crystal	space group	functional	result
Sc3Si5	P-62m, hexagonal	MACE-MPA-0 (machine-learned potential)	polycrystalline shear modulus in the Voigt-Reuss-Hill approximation 64.61 GPa; modulus of elasticity (Hill average) 157.0 GPa; C11 164.8 GPa; C12 60.09 GPa; C13 50.46 GPa; C33 176.0 GPa
HLuOSe	P2_1/m, monoclinic	r2SCAN meta-GGA	ΔEf -2.12 eV per atom